| formula | symmetry | system | method | remark | result |
|---|---|---|---|---|---|
| trigonal Zr6AuBi2 | P31m, no. 157 | Hf(Zr) (11-fold site), 1 out of 18 | r2SCAN | - | D(E) averaged from about 0.4 eV below to about 0.4 eV above E_F 0.656 states/eV per atom |
| orthorhombic InSn5 | Cmmm, no. 65 | - | r2SCAN | doubtful | D(E) averaged from about 0.2 eV below to about 0.2 eV above E_F 0.465 states/eV per atom |
| SrCaCu2P2 | P-3m1 | - | HSE06 | doubtful: the average over energy may be far from the value at the Fermi level itself, and can even change the other way | D(E) averaged from about 0.4 eV below to about 0.4 eV above E_F 0.049 states/eV per atom |
| tetragonal Sc3PdAg2 | P4/mmm, no. 123 | - | PBEsol | - | lowest Γ-point phonon frequency excluding acoustic modes (imaginary reported as negative) 75.57 cm-1 |
| chalcopyrite-type CuPN2 | - | Ni(P), 1 out of 8 | HSE06 | doubtful: the moment doesn't fit the electron count, so bands are partly filled on this k-mesh | computed width of the largest electronic gap close to E_F 1.535 eV; computed E_gap (HOMO-LUMO) 0.000 eV; total magnetic moment per cell 2.5 μB; max. atomic spin moment m_s 1.664 μB |
| monoclinic RbInP(010) slab | C2/m, no. 12 | 10.4-Å-thick slab | WC | - | conduction band minimum below the vacuum level 2.2 eV |
| Heusler TiPd2Al | Fm-3m | (110) surface, 15.3 Å film | r²SCAN+SOC | - | D(E) averaged from about 0.2 eV below to about 0.2 eV above E_F 0.676 states/eV per atom |
| orthorhombic K2LiInAs2(110) slab | Cmce, no. 64 | 9.9-Å-thick slab | optPBE-vdW | doubtful: it includes the strain energy of another functional's geometry | surface energy per unit area 0.5 J m-2 |